First-principles data

When CaYAl3O7 in Cmm2 is calculated with r²SCAN, the shortest Al–O distance is 1.72 Å, the shortest Y–O distance is 2.30 Å and the shortest Ca–O distance is 2.40 Å.
We ran r2SCAN+U on FeMoSbO6 in No. 102 and found that its linear pressure coefficient of E_g is -9.5 meV/GPa, its calculated hydrostatic deformation potential of the gap (dE_g/dlnV) is 1.92 eV, its calculated volume deformation potential of the minimum direct band gap is 1.88 eV, its slope of ln(magnetic moment) vs. ln(volume) is 0.18 and its modulus of hydrostatic compression is 202 GPa.
When Ba5RhAu2 in No. 55 is calculated with r²SCAN, the number of 5p electrons per barium atom in filled states is 6.0, the Ba 5p-band center vs. E_F (occupied states) is -14.23 eV, the number of 4d electrons per rhodium atom in filled states is 9.1, the Rh 4d-band center vs. E_F (occupied states) is -1.92 eV, the number of 5d electrons per gold atom in filled states is 9.9 and the Au 5d-band center vs. E_F (occupied states) is -4.56 eV.
We ran r2SCAN+rVV10 shifted to the HSE06 gap on ZrSe3 in No. 11 and found that its calculated offset of the absorption onset above the band gap is 0.60 eV, its direct-transition absorption onset at α = 10 × 10⁴ cm⁻¹ is 2.10 eV, its α at 589 nm (direct transitions only) is 10 per μm and its maximum theoretical PV efficiency for a 0.5-micrometer-thick absorber (direct absorption only) is 16.5 %.
When RbMnW2O8 in No. 12 is calculated with r2SCAN+U, the mean atomic spin moment of manganese including its induced spin density is 4 μ_B.
We ran r²SCAN on Li5Pd6Sn in No. 65 and found that its ρλ along the worst axis is 17.6 ×10⁻¹⁶ Ω m².
When C12H20F2GeN2O2 in No. 15 is calculated with r2SCAN+rVV10, the number of 4p electrons per germanium atom in filled states is 1.1, the centroid of the occupied Ge 4p PDOS (E_VBM = 0) is -3.92 eV, the number of 2p electrons per carbon atom in filled states is 2.9, the centroid of the occupied C 2p PDOS (E_VBM = 0) is -4.43 eV, the number of 2p electrons per oxygen atom in filled states is 4.7 and the centroid of the occupied O 2p PDOS (E_VBM = 0) is -3.04 eV.
We ran r²SCAN on Fe2NiAl4 in No. 139 and found that its avg. Bader vol. (Fe) is 21.0 Å^3, its avg. Bader vol. (Ni) is 19.2 Å^3 and its avg. Bader vol. (Al) is 8.3 Å^3.
We ran r2SCAN+U on Li2NiP4O12 in No. 9 and found that its number of 3d electrons per nickel atom in filled states is 8.2, its centroid of the occupied Ni 3d PDOS (E_VBM = 0) is -1.71 eV, its number of 3p electrons per phosphorus atom in filled states is 1.1, its centroid of the occupied P 3p PDOS (E_VBM = 0) is -5.84 eV, its number of 2p electrons per oxygen atom in filled states is 5.1 and its centroid of the occupied O 2p PDOS (E_VBM = 0) is -3.03 eV.
We ran r²SCAN on Ca2Pt2Ga3Ge in Cm and found that its density of states at the Fermi level with spin-orbit coupling is 0.35 per eV per atom.
We ran r²SCAN on KBe2H5 in C2 and found that its mean atoms-in-molecules (AIM) charge on K is 0.84 e, its mean atoms-in-molecules (AIM) charge on Be is 1.65 e and its mean atoms-in-molecules (AIM) charge on H is -0.83 e.
When TiMo7 in No. 123 is calculated with r²SCAN, the density of states at the Fermi level is 0.49 per eV per atom.
We ran r²SCAN on Gd2Fe17N3 in R-3m and found that its bulk modulus is 154 GPa.
When Sc8OSe4S3 in No. 166 is calculated with r²SCAN, the 450 nm reflectance is 24 %, the 550 nm reflectance is 48 %, the 633 nm reflectance is 56 % and the 650 nm reflectance is 56 %.
When AuGaAl in No. 216 is calculated with r²SCAN, the imaginary dielectric function ε_2 (interband only) at 3 eV is 23 and the imaginary dielectric function ε_2 (interband only) at 5 eV is 5.8.
We ran r²SCAN on Ti5Bi in No. 189 and found that its V_zz(Bi) is -10.1 ×10²¹ V/m², its asymmetry parameter of the electric field gradient at Bi is 0.00, its size of the Bi NMR quadrupolar coupling C_Q is 103 MHz and its highest nuclear quadrupole resonance frequency of bismuth is 17.2 MHz.
When TiIrCuSn in No. 216 is calculated with r²SCAN, the mean atoms-in-molecules (AIM) charge on Ti is 1.45 e, the mean atoms-in-molecules (AIM) charge on Ir is -1.73 e, the mean atoms-in-molecules (AIM) charge on Cu is -0.12 e and the mean atoms-in-molecules (AIM) charge on Sn is 0.40 e.
When TiRhPt3 in C2/m is calculated with r²SCAN, the 450 nm reflectance is 67 %, the 550 nm reflectance is 65 %, the 633 nm reflectance is 63 % and the 650 nm reflectance is 63 %.
When AgMo2O2(PO4)(P2O7) in P21/c is calculated with HSE06, the largest unsigned sphere-projected magnetic moment among molybdenum sites is 0.42 μ_B.
We ran r²SCAN on Mg2Rh3Ge2 in No. 160 and found that its stiffness matrix element C11 is 234 GPa, its stiffness matrix element C12 is 106 GPa, its stiffness matrix element C13 is 93.0 GPa, its stiffness matrix element C33 is 203 GPa, its stiffness matrix element C44 is 46.4 GPa and its stiffness matrix element C14 is 2.4 GPa.
When CuMg3O4 in No. 221 is calculated with r²SCAN, the bulk-to-shear modulus ratio is 1.59, the speed of longitudinal sound waves is 8.47 km/s, the transverse wave speed c_T is 4.95 km/s, the average sound speed v_avg is 5.49 km/s, the Debye characteristic temperature is 779 K and the theoretical minimum κ_L is 2.3 W m⁻¹ K⁻¹.
We ran r²SCAN on Mg6AuZn2 in No. 164 and found that its imaginary dielectric function ε_2 (interband only) at 0.5 eV is 121, its imaginary dielectric function ε_2 (interband only) at 0.75 eV is 84, its imaginary dielectric function ε_2 (interband only) at 1 eV is 80, its imaginary dielectric function ε_2 (interband only) at 1.25 eV is 49, its imaginary dielectric function ε_2 (interband only) at 1.5 eV is 29 and its imaginary dielectric function ε_2 (interband only) at 2 eV is 13.
When Gd2RhAu in No. 38 is calculated with r²SCAN, the density of states at the Fermi level with spin-orbit coupling is 0.63 per eV per atom.
We ran r²SCAN on BaBiZnF7 in No. 14 and found that its hole effective mass m_h* at 6° from [001] is 6.2 m_e, its b-axis hole effective mass is 8.6 m_e and its hole effective mass m_h* at 6° from the (100) normal is 27 m_e.